1. amorphous SiO2 with 4.1 OH per nm², etch step (*O)2SiF2 + H2(g) → (*O)SiHF2 + *OH (H2 breaking the Si-O back bond; once the site has reacted with 1 HF), at the Si that starts bonded to F at 1.57, F at 1.58, O at 1.60 and O at 1.61 Å, whose 1.61 Å bond breaks, 1.45 nm² cell: HSE06-D3(BJ)//r²SCAN+rVV10 with a ωB97M-V cluster correction (remark: r2SCAN+rVV10 missed its lab check on barriers; one patch of a glass that a learned potential made; one site of one small amorphous model; the surface is metastable, as it has a lower form) E(TS) − E(adsorbed reactants) 2.49 eV, relative TS energy (separated reactants = 0) 2.44 eV, E_a,rev 1.70 eV